First-principles data

compound & system & theory & remark & result \\
\hline
reaction AlH(Me-amd)* → Al(Me-amd)* + H* on Al-terminated Ni2Al3(10-11) & Me-amd: N,N'-dimethylacetamidinate & RPBE//rev-vdW-DF2 & - & activation barrier from the adsorbed reactant 1.24 eV \\
H-abstraction step of adsorbed Mo((CH$_{3}$)$_{3}$CN)2(N(CH$_{3}$)$_{2}$)2 on Mo(321) at an Al areal density of 5.4 nm⁻², yielding Mo((CH$_{3}$)$_{3}$CN)2(CH$_{3}$NCH$_{2}$)(N(CH$_{3}$)$_{2}$)* and H* & 1.67 nm² surface supercell & optB88-vdW//rev-vdW-DF2 & the same calculation in rev-vdW-DF2 missed its lab check on clean surfaces' barriers & activation barrier from the adsorbed reactant 0.57 eV; energy of the transition state relative to the gas-phase reactant -2.46 eV \\
Si$_{3}$H$_{8}$* dissociation to SiH$_{3}$SiH$_{2}$SiH$_{2}$* and H* on CH$_{3}$CH(CH$_{3}$)O-precovered (4.4 nm⁻²), Si-terminated C54-TiSi$_{2}$(111) & 1.36 nm² surface supercell & r2SCAN+rVV10//rev-vdW-DF2 & the same calculation in rev-vdW-DF2 missed its lab check on clean surfaces' barriers; the surface itself rearranges; the layer rearranges into a lower form than its reference; an adsorbed state may be short-lived; it may split as it lands; the layer has a lower arrangement that the search missed; the saddle has no imaginary mode on a rigid slab; counts from the reactant's rearranged layer; the top may be too high, as its layer is in a higher form than the reactant's; the search may have missed a lower arrangement of the layer; the barrier may be too low, as DFT didn't follow the whole path & activation barrier from the adsorbed reactant 1.85 eV \\
reaction TaH2Cp2* → TaHCp2* + H* on N-terminated ε-TaN(10-11) & - & r2SCAN+rVV10//rev-vdW-DF2 & the same calculation in rev-vdW-DF2 missed its lab check; an adsorbate's ring lies on the surface, and has nearly left its metal & activation barrier from the adsorbed reactant 0.28 eV \\
the reaction Rh(CH2CHCHCH2)(Cp)* → Rh(CH2CHCHCH)(Cp)* + H* on Rh(111) precovered with 12.7 H per nm² & 1.57 nm² cell & RPBE//rev-vdW-DF2 & an adsorbate's ring lies on the surface, and has nearly left its metal; an adsorbed state may be short-lived; the reactant is unbound in this method, so this means little & activation barrier from the adsorbed reactant 1.29 eV \\
reaction ScCp3* → Sc(cyclo[CCHCHCHCH])Cp2* + H* on Al/Sc-terminated Al3Sc(111) precovered with 2.5 (Cp) per nm² & 2.03 nm² surface supercell & RPBE//rev-vdW-DF2 & the surface itself rearranges; an adsorbed state may be short-lived; only an estimate, as no saddle converged; the reactant is unbound in this method, so this means little & activation barrier from the adsorbed reactant 1.18 eV \\
decomposition of adsorbed RuCl2(CO)2 to adsorbed RuCl2(CO) and adsorbed CO on Al/Ru-terminated RuAl(110) & - & RPBE//rev-vdW-DF2 & an earlier saddle may be higher & activation barrier from the adsorbed reactant 0.24 eV \\
the reaction Ir(MeCp)(cod)* → Ir(cod)* + (MeCp)* on Ir(111) precovered with 3.7 NH per nm² & 1.61 nm² cell, cod: 1,5-cyclooctadiene & rev-vdW-DF2 & this method missed its lab check on clean surfaces' barriers; the layer has a lower arrangement that the search missed; the barrier may be too high, as the path starts above the reactants' lowest state; the search may have missed a lower arrangement of the layer; the saddle is mainly another motion than the bond's breaking & activation barrier from the adsorbed reactant 1.53 eV; energy of the transition state relative to the gas-phase reactant 0.46 eV \\